Simulation summary

* amorphous Al2O3 with 7.2 OH per 100 Å² of surface, reaction MoCl5 → MoCl4* + Cl* at a full inhibitor layer of butylphosphonic acid (bound by BuPO3H2 + OH* → PC4H10O3* + H2O; 5.4 per nm²), less one molecule per cell,, 1.11 nm² surface unit cell: rev-vdW-DF2//r²SCAN+rVV10 (remark: not checked against measurements; an unconfirmed saddle; one patch of a glass that a learned potential made; the reference layer relaxed to a lower form; the slab has a lower form) transition-state energy (relative to the separated reactants) 0.88 eV, activation barrier (from the adsorbed state) 2.09 eV, shift of the transition-state energy by the inhibitor (inhibited less uninhibited surface, each at its best site) 2.29 eV
* organosilicate glass (SiCOH) with CH3/Si = 1/3 (Si30C10O55H30 model), reaction Si-O + H2 → Si-H + H-O of one molecule with one Si-O bond, 3 typical bonds, averaged: r²SCAN+rVV10 (remark: barely checked against measurements; the glass is a bond-switching model; probably about 0.2 eV too low, to judge by coupled cluster on molecules) transition-state energy (relative to the free gas and the empty glass) 2.64 eV, activation barrier (from the molecule's lowest state beside the bond) 2.72 eV
* glassy ZrO2, reaction Zr-O + NH3 → Zr-NH2 + H-O of one molecule with one Zr-O bond, one bond chosen for a low-lying TS, d(Zr–O) = 2.02 Å, ∠Zr–O–Zr = 130° and 132° from this bond, 6 O on the attacked Zr, 3 Zr on the leaving O: PBE0-D3(BJ) on r²SCAN+rVV10 geometries (remark: barely checked against measurements; a learned potential made the glass; other bonds change too; probably about 0.2 eV too low, to judge by coupled cluster on molecules; the search is unsure in glasses with a metal; the attacked bond doesn't fully break) transition-state energy (relative to the free gas and the empty glass) 0.60 eV
* clean (110) surface of tungsten, reaction HfCp(NMe2)3 → C11H22HfN3* + H* (by C-H scission; HfCp(NMe2)3 = (cyclopentadienyl)tris(dimethylamido)hafnium) at a full inhibitor layer of pyridine (bound by pyridine → C5H4N* + ½ H2; 4.7 per nm²), less one molecule per cell,, 1.48 nm² surface unit cell: r²SCAN+rVV10 (remark: not checked against measurements; the inhibitors move aside, over an unknown barrier) transition-state energy (relative to the separated reactants) 0.24 eV, activation barrier (from the adsorbed state) 1.38 eV, shift of the transition-state energy by the inhibitor (inhibited less uninhibited surface, each at its best site) 3.45 eV
* amorphous HfO2 with 6.7 OH per 100 Å² of surface, reaction Hf(NEtMe)4 → HfC12H32N4(H)* (in which the surface's O-H bond parts, with what it took from the surface in brackets; Hf(NEtMe)4 = tetrakis(ethylmethylamido)hafnium) at a full inhibitor layer of aniline (bound by aniline + OH* → C6H6N* + H2O; 4.2 per nm²), less one molecule per cell,, 1.19 nm² surface unit cell: optB88-vdW//r²SCAN+rVV10 (remark: not checked against measurements; one patch of a glass that a learned potential made) transition-state energy (relative to the separated reactants) -1.04 eV, shift of the transition-state energy by the inhibitor (inhibited less uninhibited surface, each at its best site) 0.69 eV, reaction energy (from the separated reactants to the adsorbed products) -1.55 eV
* amorphous SiO2 with 4.1 OH per nm², reaction O-H* + Ru(tmm)(CO)3 → O-Ru(CO)3(tmm·H)* (Ru(tmm)(CO)3 = tricarbonyl(trimethylenemethane)ruthenium) at a full inhibitor layer of (3-aminopropyl)triethoxysilane (bound by APTES + H* → SiC7H18NO2* + C2H6O; 1.4 per nm²), less one molecule per cell,, 1.45 nm² cell: rev-vdW-DF2//r²SCAN+rVV10 (remark: not checked against measurements; from a constrained structure, not a true saddle; one patch of a glass that a learned potential made; the slab has a lower form) transition-state energy (relative to the separated reactants) 0.69 eV, activation barrier (from the adsorbed state) 1.39 eV, shift of the transition-state energy by the inhibitor (inhibited less uninhibited surface, each at its best site) 0.45 eV
* bare Mo(110), reaction MoCl5 → MoCl5* (between the inhibitors) at a full inhibitor layer of butanal (bound by butanal → C4H7O* + ½ H2; 5.9 per nm²), less one molecule per cell,, 1.54 nm² cell: r²SCAN+rVV10 (remark: not checked against measurements; the inhibitors move aside, over an unknown barrier; the top may be a constrained point on the way into the layer) transition-state energy (relative to the separated reactants) -1.39 eV
* clean (111) surface of platinum, reaction Hf(NMe2)4 → C8H23HfN4* + H* (by C-H scission; Hf(NMe2)4 = tetrakis(dimethylamido)hafnium) at a full inhibitor layer of 3-hexyne (bound by hexyne → C6H9* + ½ H2; 3.0 per nm²), less one molecule per cell,, 1.67 nm² surface unit cell: r²SCAN+rVV10 (remark: not checked against measurements) transition-state energy (relative to the separated reactants) -0.63 eV, activation barrier (from the adsorbed state) 0.52 eV, shift of the transition-state energy by the inhibitor (inhibited less uninhibited surface, each at its best site) 2.90 eV, reaction energy (from the separated reactants to the adsorbed products) -1.23 eV